DFT results

crystal, case, method, remark, thermodynamically stable charge state for all Fermi levels in the Si0.75Ge0.25 gap [e]
Si vacancy near the interface of HfO2/SiO2 on Si0.75Ge0.25(001) strained to Si, "1.7 Å into the Si0.75Ge0.25 from interface 1, the upper (001) face of Si0.75Ge0.25 against SiO2, at a site bonded to 1 Ge + 3 Si", DFT-r2SCAN, one site in one model; shallow levels aren't counted; a nearby site is lower; a lower state of another sort isn't counted; includes a wider rearrangement of the stack, -4